Computed values

HSE06 run on m-hafnia, complex of Ta at the Hf position and Ca at the Hf position, charge -2, spin 1/2, about C1 symmetry, nucleus: Ca with 7 O at 2.21 to 2.42 Å, part of the defect, 3.28 Å from the atom with the most spin (remark: the isotropic part lacks core polarization) finished: principal ⁴³Ca hyperfine value (smallest in size) = -0.22 MHz, principal ⁴³Ca hyperfine value (middle in size) = -0.25 MHz, principal ⁴³Ca hyperfine value (largest in size) = -0.64 MHz
HSE06 run on rutile SnO2 (P42/mnm), Ca on Sn's site, charge +1, spin 3/2, about Cs symmetry, nucleus: Ca with 6 O at 2.16 to 2.36 Å, part of the defect, 2.29 Å from the atom with the most spin (remark: the ground state is unsure; the isotropic part lacks core polarization) finished: principal ⁴³Ca hyperfine value (smallest in size) = 2.76 MHz, principal ⁴³Ca hyperfine value (middle in size) = 2.95 MHz, principal ⁴³Ca hyperfine value (largest in size) = 3.11 MHz
HSE06 run on monoclinic gallium(III) oxide, complex of In at the Ga position and Ca at the Ga position, charge +1, spin 1, on the Ga site with 6 O at a mean 2.00 Å and the Ga site with 6 O at a mean 2.00 Å, about C1 symmetry, nucleus: Ca with 6 O at 2.13 to 2.32 Å, part of the defect, 2.32 Å from the atom with the most spin (remark: the isotropic part lacks core polarization) finished: principal ⁴³Ca hyperfine value (smallest in size) = 1.73 MHz, principal ⁴³Ca hyperfine value (middle in size) = 2.36 MHz, principal ⁴³Ca hyperfine value (largest in size) = 2.79 MHz